Simulation summary

| Formula | System | Method | Remark | Result |
|---|---|---|---|---|
| substitutional P at a Si dangling-bond site back-bonded to three N atoms near the SiO₂/Si₃N₄ interface | z = 6.8 Å into amorphous Si₃N₄, with z = 0 at interface 1 | HSE06 | one site in one model; this method missed its lab check | isotropic P3̄1 hyperfine coupling of the atom with the largest spin density, charge state -1 177.2 MHz |
| a Ge dangling bond (backed by two Ge and one O) with P in place of the Ge near the interface of Al2O3 on Ge(001) | 0.8 Å into the Ge from interface 1, the upper (001) face of Ge against Al2O3 | HSE06 | one site in one model; this method missed its lab check | isotropic P3̄1 hyperfine coupling of the atom with the largest spin density, charge state -1 76.4 MHz |
| C dangling bond (backed by three C, a C on a Si site of the top layer) with P in place of the C near the interface of SiO2 on the polar faces of 4H-SiC (model 4) | 1.1 Å inside 4H-SiC from interface 1, SiO₂/4H-SiC on the (0001) Si face | HSE06 | one site in one model; this method missed its lab check | isotropic P3̄1 hyperfine coupling of the atom with the largest spin density, charge state +1 990.6 MHz |